Calculated properties

r²SCAN on HSE06 geometries gives F on O's site next to interstitial H in θ-Al2O3 (C2/m) (charge -1, spin 1/2, on the O site with 3 Al at a mean 1.83 Å, about C1 symmetry, nucleus: F with 3 Al at 1.88 to 2.02 Å and 1 H at 2.05 Å, part of the defect, 1.93 Å from the atom with the most spin) (remark: this charge is never the stable one; in a test radical the isotropic part was over 25% off the all-electron value) a ¹⁹F isotropic hfc constant of 840 MHz and an anisotropic hf coupling A_aniso of ¹⁹F (A∥ = A_iso + 2A_aniso) of 50.7 MHz.